Calculated properties

Q: What does ωB97M-V/SMD//B3LYP-D4 give for the first transition state in the aqueous oxidation of the Si-C bond of Si(OH)2F-CH3 (a cluster model of a low-k organosilicate) by H2O2 (3 further explicit waters, etchant at 1 mol/L, multistep oxidation; at this point: Si-O forms and H transfer)?
A: The Si(central)–C(leaving) Wiberg index is 0.78, the IAO partial charge of the central Si is 1.83 e, the intrinsic atomic orbital (IAO) charge of the departing carbon is -0.93 e and the Wiberg bond index of the forming Si–O bond is 0.36.

Task: estimate the ωB97M-V/SMD//B3LYP-D4 result for the second intermediate in the aqueous cleavage of the Si-C bond of SiF3-CH2F (a cluster model of a low-k film, as made or after a plasma) by acid hydrolysis with H3O⁺ (3 further explicit waters, etchant at 1 mol/L, associative path; at this point: adduct).
Answer: Si(central)–C(leaving) Wiberg index 0.74, IAO partial charge of the central Si 1.92 e, intrinsic atomic orbital (IAO) charge of the departing carbon -0.39 e and Si-O WBO (newly formed bond) 0.65